PBEsol ΔSCF on HSE06 geometries gives an Al atom (bonded to 4 O at 1.73 to 1.85 Å; 2.1 Å from the defect's centre; 5.1 Å into the amorphous Al2O3 from the interface) at an O vacancy (charge +2; 5.2 Å into the amorphous Al2O3 from the interface) in a stack of amorphous Al2O3 on amorphous In3GaZn2O8 (remark: atoms' shifts narrowly missed their lab check; one small model of the interface; includes a wider rearrangement of the stack; the frozen core made Al's shifts 12% off in test molecules) an Al 2p binding energy shift arising from final-state effects, relative to the average line inside the amorphous Al2O3 in the absence of the defect of 0.10 eV.